Crystal; Space group; System; Functional; Remark; Result
BaRh2Sb; R-3m; (11-20) surface, 4.5 Å film; DFT-r2SCAN; -; WF 3.63 eV
Ti4Co3; P63/m; (0001) surface plane, 4.2 Å film; DFT-PBEsol; -; WF 3.20 eV
TaVCrC2; R3m; -; DFT-r2SCAN; -; "elastic stiffness constant C33 443.3 GPa; elastic stiffness constant C44 108.1 GPa; Voigt-Reuss-Hill Poisson ratio ν_VRH 0.290; longitudinal acoustic velocity (polycrystalline average) 6.811 km s⁻¹; vt (polycrystal) 3.707 km s⁻¹; Debye temperature from elastic constants 559.6 K"
BaLaZn4; P6/mmm; substitutional Ca impurity at the Ba site, 25% Ca; DFT-r2SCAN; -; density of states within about 0.4 eV of the Fermi energy 0.685 states/eV per atom
Sn4Se5; I4/m; -; DFT-HSE06; -; density of states within about 0.4 eV of the Fermi energy 0.379 states/eV per atom
Zn2ZrF8; C2/m; (001) surface, 12.8 Å film; WC; doubtful: it includes the strain energy of another functional's geometry; γ_surf 0.19 J/m²
ScSbSeTe2; C2/m; -; DFT (LDA); -; density of states within about 0.4 eV of the Fermi energy 0.207 states/eV per atom
Cr2Pd9Zn; P4/mmm; -; DFT-PBEsol; not the ground state; "length of lattice vector a 3.834 angstrom; cell parameter along the c axis 11.54 angstrom"
SrIn5; P6/mmm; (10-10) surface, 9.0 Å film; DFT-PBEsol; -; γ_surf 0.66 J/m²
K3InBr4; I4/mmm; neutral vacant Br site (next to 1 In and 5 K), 32-atom cell, from the pure elements; MACE-MPA-0 (machine-learned potential); -; formation enthalpy 3.04 eV
In6TeO12; R-3; substitutional S impurity at the O site (2-fold site), 4.17% S; DFT-HSE06; -; "calculated largest energy gap near the Fermi level 2.164 eV; calculated highest occupied to lowest unoccupied eigenvalue gap 2.164 eV"
MoGe5N8; Pm; middle pair; TPSS; -; "net spin magnetisation per cell 2 Bohr magnetons; maximum site-projected spin moment 1.966 Bohr magnetons"
AuSbO2; R-3m; -; DFT-r2SCAN; -; atomic volume 17.2 A^3/atom
BaPdSnSi2; I4mm; neutral Si antisite on the Sn site, 25-atom cell; DFT-r2SCAN; -; density of states within about 0.4 eV of the Fermi energy 0.337 states/eV per atom
Zr4Ag3Pd5Sn4; P-43m; -; mBEEF; doubtful: the cell and its end members may not have kept one structure; mixing energy relative to ZrPd2Sn and ZrAg2Sn in the Fm-3m structure -31.99 meV atom⁻¹
Ba2CaFeO6; Fm-3m; (110) surface plane, 11.5 Å film; DFT-HSE06; -; ionization energy 4.71 eV
Ba3Se2Po; P-3m1; (11-20) surface, 9.5 Å film; PET-MAD-S 1.6 (machine-learned potential); -; γ_surf 0.60 J/m²
Pb3CdSeTe3; Amm2; -; PET-OMat-S (machine-learned potential); -; atomic volume 32.9 A^3/atom
CaY2Te3; -; (010) film, about 9 Å thick, with Sr for the outermost Ca; DFT-HSE06; -; WF 2.51 eV
BaZnAl3; I4mm; substitutional Cd impurity at the Al site (5-fold site), 1 in 15; DFT-r2SCAN; -; substitution energy E_sub 0.20 eV
Co4NiCu; P-6; Pd substituting for Cu, 1 in 6; DFT-r2SCAN; doubtful: it includes the strain energy of another functional's geometry; substitution energy E_sub -0.11 eV
ordered WSSe0.5Te0.5; Cm; isolated sheet, 2 layers; DFT (LDA); doubtful; E_vac − E_CBM 5.22 eV
Sr4Ag3AuBi4; P-43m; -; AM05; -; K0 44 GPa
Sr3Pd2As3; Cmcm; -; MS1; -; density of states within about 0.4 eV of the Fermi energy 0.354 states/eV per atom
RbBS2; -; film with its surfaces parallel to the (11-20) planes, about 8 Å thick, with Na for the outermost Rb; DFT-HSE06; -; E_vac − E_CBM 1.79 eV
MgCu2SnSe4; P-42m; substitutional S impurity at the Se site, 1 in 16; DFT-r2SCAN; -; substitution energy E_sub -0.24 eV
Na2LiRh3S6; R-3; -; HSE12s; -; "longitudinal acoustic velocity (polycrystalline average) 5.436 km s⁻¹; vt (polycrystal) 3.039 km s⁻¹; Debye temperature from elastic constants 391.6 K"
CaAu6Ge2; P4/mmm; neutral Ca interstitial, 36-atom cell; DFT-HSE06; -; density of states within about 0.4 eV of the Fermi energy 0.257 states/eV per atom
KAgSe; P4/nmm; (100) surface plane, 17.8 Å film; BLYP; -; E_vac − E_CBM 2.91 eV
Hf6PtBi; Pm-3; neutral vacant Bi site, 32-atom cell; DFT-PBEsol; -; density of states within about 0.4 eV of the Fermi energy 0.950 states/eV per atom
GaTaO4; Pnc2; neutral Ga antisite on the Ta site, 24-atom cell, from the pure elements; DFT-HSE06; -; formation enthalpy 8.21 eV
YSc4N5; I4/m; (100) surface plane, 3.6 Å film; DFT-r2SCAN; -; γ_surf 1.69 J/m²